First-principles data

- Ca2NbNi3As4 (P-4m2), neutral Ni vacancy (4-fold site), 30-atom simulation cell, with respect to the elemental phases: SevenNet-l3i5 (machine-learned potential) formation enthalpy 1.0 eV